formula; system; theory; remark; E_a relative to separately adsorbed reactants [eV]
reaction Mo(CH2CHCH2)Cp(CO)2* + H* → MoCp(CO)2* + CH3CHCH2* on Mo(110) precovered with 11.4 H per nm²; supercell area of 1.75 nm²; optB88-vdW//rev-vdW-DF2; "the same calculation in rev-vdW-DF2 missed its lab check on clean surfaces' barriers; an adsorbed state may be short-lived; the path may rise further; only an estimate, as no saddle converged"; 2.39